DFT results

At the MACE-MPA-0 (machine-learned potential) level, Al5N2PAs2 [#160] shows a ΔE_f of -0.57 eV/atom.